Simulation summary

## hcp Co [P63/mmc], S on Co's site
GGA-PBEsol results
m_loc (solute): 0.1 μ_B
defect-induced change in total magnetic moment: -2.0 μ_B